DFT results

ωB97M-V//r2SCAN+rVV10 predicts that the reaction H2S(g) → SH* + H* (dissociative adsorption; SH goes to the Ga atom and H to the Sb atom) at two bonded surface atoms (bare Ga and bare Sb) on adsorbate-free GaSb(110) (1.58 nm² cell) (remark: r2SCAN+rVV10 missed its lab check on barriers) has an activation barrier (from the adsorbed state) of 1.28 eV, a transition-state energy (relative to the separated reactants) of 0.56 eV and a reverse barrier of 1.35 eV.
r2SCAN+rVV10 predicts that the reaction SnCl3* → SnCl2* + Cl* (decomposition of an adsorbed fragment; the group's Cl moves to a surface Si atom that is three or more bonds from its site, and its Sn atom bonds to a surface Si atom that is three or more bonds from its site) at neighbouring atoms of two dimers in one row (Si-SnCl3 and Si-Cl) on otherwise clean Si(001)-(2×1) (2.36 nm² cell) (remark: this method missed its lab check on barriers; a state with two lone dangling bonds may have a lower, spin-polarized form; the surface rearranged as it relaxed) has an activation barrier of 0.58 eV and a reverse barrier of 0.68 eV.
r2SCAN+rVV10 gives the etch step (*N)2SiF2 + HCl(g) → (*N)SiClF2 + *NH (HCl breaking the Si-N back bond; once the site has reacted with 1 HF; the site also has a dative bond to *NH2) on β-Si$_{3}$N$_{4}$(0001) slab covered with 6.0 F/nm² and 6.0 NH/nm² (1.50 nm² cell) (remark: this method missed its lab check on barriers) an activation barrier (from the adsorbed state) of 2.28 eV and a transition-state energy (relative to the separated reactants) of 1.92 eV.
ωB97M-V//r2SCAN+rVV10 predicts that the reaction CH3* + H* → CH4(g) (recombinative desorption) at two bonded surface atoms (Ga-CH3 and As-H) on biaxially strained GaAs(110) (+3.0% in plane, otherwise clean) (1.44 nm² cell) (remark: r2SCAN+rVV10 missed its lab check on barriers; a higher saddle may lie on the way) has an activation barrier of 1.86 eV and a reverse barrier (from the adsorbed products) of 2.10 eV.
HSE06-D3(BJ)//r2SCAN+rVV10 predicts that the reaction InMe3 → InMe2* + Me* (dissociative adsorption) on clean m-ZrO$_{2}$($\bar{1}$11) (1.33 nm² cell) (remark: r2SCAN+rVV10 missed its lab check on barriers; the saddle may be that of another motion) has an activation barrier (from the adsorbed state) of 0.31 eV, a transition-state energy (relative to the separated reactants) of -1.31 eV and a reverse barrier of 0.13 eV.
RPBE//r2SCAN+rVV10 gives the etch step (*O)3SiF + HF(g) + HF(g) → (*O)2SiF2 + *OH + HF(g) (HF breaking the Si-O back bond, with a second HF as the proton's relay) on α-cristobalite SiO$_{2}$(101) with 4.9 NH$_{2}$ per nm² (1.63 nm² cell) (remark: r2SCAN+rVV10 missed its lab check on barriers; the surface is metastable, as it has a lower form) an activation barrier (from the adsorbed state) of 1.56 eV, a transition-state energy (relative to the separated reactants) of 0.78 eV and a reverse barrier (from the adsorbed products) of 0.32 eV.
rev-vdW-DF2//r2SCAN+rVV10 gives the reaction O-H* + O-Al(OMe)2* → (O)2Al(OMe)* + MeOH (later ligand exchange; following O-H* + Al(OMe)3 → O-Al(OMe)2* + MeOH; the grafted Al is bonded to one O and two OH of the surface) on hydroxylated α-Al$_{2}$O$_{3}$ (0001) with a bridging OH density of 15.3 nm⁻² (1.37 nm² cell) (remark: r2SCAN+rVV10 missed its lab check on barriers) an activation barrier of 0.34 eV, a reverse barrier (from the adsorbed products) of 0.47 eV and an overall barrier (largest rise from any state to a later one, desorption included) of 0.70 eV.
RPBE//r2SCAN+rVV10 predicts that the reaction In(CH3)2* → InCH3* + CH3* (decomposition of an adsorbed fragment; the group's CH3 moves to a surface Si atom that is three or more bonds from its site, and its In atom bonds to a surface Si atom that is two bonds from its site) at the two atoms of one dimer (Si-In(CH3)2 and Si-CH3) on otherwise clean Si0.5Ge0.5(001)-2×1, strained to the lattice of Si (−2.0%) (2.36 nm² cell) (remark: r2SCAN+rVV10 missed its lab check on barriers; a state with two lone dangling bonds may have a lower, spin-polarized form; one random arrangement of the alloy) has an activation barrier (from the start of the path) of 0.22 eV and a reverse barrier of 1.22 eV.
rev-vdW-DF2//r2SCAN+rVV10 predicts that the ligand transfer F* + HCOOH → HCOO* + HF, which hands HCOO to a top Sc atom (originally bonded to 5 F) on ScF$_{3}$(100), fivefold site (1.62 nm² cell) (remark: r2SCAN+rVV10 missed its lab check on barriers; a lower path may exist) has an activation barrier (from the adsorbed state) of 1.70 eV, a transition-state energy (relative to the separated reactants) of 0.11 eV and a reverse barrier (from the adsorbed products) of 1.35 eV.
r2SCAN on r2SCAN+rVV10 geometries gives the reaction Al-O + CH3OH → Al-OCH3 + H-O of one molecule with one Al-O bond in non-crystalline LaAlO$_{3}$ (at one 1.75 Å bond picked as typical, with the attacked Al bonded to 4 O, and the leaving O to 2 Al and 2 La at angles of 85°, 121° and 126° to the bond) (remark: barely checked against measurements; a learned potential made the glass; other bonds change too; probably about 0.2 eV too low, to judge by coupled cluster on molecules; the search is unsure in glasses with a metal; includes the molecule's move from another atom, where it may react more easily; the attacked bond doesn't fully break; a higher saddle may lie on the way) an activation barrier (from the molecule's lowest state beside the bond) of 0.68 eV.
r2SCAN on r2SCAN+rVV10 geometries gives the reaction Ge-Ge + H2S → Ge-SH + H-Ge of one molecule with one Ge-Ge bond in non-crystalline GeSe (mean over 3 typical bonds) (remark: barely checked against measurements; a learned potential made the glass; probably about 0.2 eV too low, to judge by coupled cluster on molecules; many such bonds gave no path; at some sites the attacked bond doesn't fully break; at some sites it includes the molecule's move from another atom, where it may react more easily) an activation barrier (from the molecule's lowest state beside the bond) of 0.71 eV.
rev-vdW-DF2//r2SCAN+rVV10 gives the reaction C2H5* + H* → C2H6(g) (recombinative desorption) at two neighbouring top atoms (In-C2H5 and In-H) on H-passivated InN(0001), except at the reaction site (H on three top atoms in four, 1.30 nm² cell) (remark: r2SCAN+rVV10 missed its lab check on barriers) an activation barrier of 1.58 eV.
rev-vdW-DF2//r2SCAN+rVV10 gives the reaction AsH2C(CH3)3(g) + Cl* → AsHC(CH3)3* + HCl(g) (exchange with a surface group; the molecule's H atom bonds to the surface group's Cl atom, and the rest of the molecule stays on the surface) at a surface In atom at the trench's edge on otherwise pristine InAs(001)-(2×4)β2 (a neighbouring As bears H, 2.96 nm² cell) (remark: not checked against measurements; a lower path may exist; the saddle may be that of another motion) an activation barrier (from the adsorbed state) of 1.15 eV, a transition-state energy (relative to the separated reactants) of 0.32 eV, a reverse barrier (from the adsorbed products) of 0.04 eV and an overall barrier (largest rise from any state to a later one, desorption included) of 1.62 eV.
r2SCAN+rVV10 gives the reaction W(CO)5* → W(CO)4* + CO* (further dissociation; following W(CO)6 → W(CO)5* + CO*; the grafted W is bonded to three Co of the surface) on clean Co(0001) (0.84 nm² cell) (remark: not checked against measurements; the saddle may be that of another motion) an activation barrier (from the start of the path) of 0.42 eV and a reverse barrier of 0.00 eV.
PBE0-D3(BJ) on r2SCAN+rVV10 geometries gives the reaction Si-H + H2 → Si-H + H2 of one molecule with one Si-H bond in a-SiCN:H with 21 at.% H (modeled as Si$_{46}$N$_{32}$C$_{26}$H$_{28}$) (at the bond with the lowest transition state found) (remark: barely checked against measurements; the glass is a bond-switching model; this glass's gap and easiest reactions may be those of defects; probably about 0.2 eV too low, to judge by coupled cluster on molecules) an activation barrier (from the molecule's lowest state beside the bond) of 2.28 eV.
r2SCAN+rVV10 predicts that the reaction Si-O + HF → Si-F + H-O of one molecule with one Si-O bond in non-crystalline La$_{2}$Si$_{2}$O$_{7}$ (at one 1.64 Å bond picked for a low product, with the attacked Si bonded to 4 O, and the leaving O to 1 Si and 2 La at angles of 96° and 108° to the bond) (remark: barely checked against measurements; a learned potential made the glass; other bonds change too; probably about 0.2 eV too low, to judge by coupled cluster on molecules; the search is unsure in glasses with a metal; the highest of 2 saddles; includes the molecule's move from another atom, where it may react more easily; a higher saddle may lie on the way) has an activation barrier (from the molecule's lowest state beside the bond) of 1.07 eV.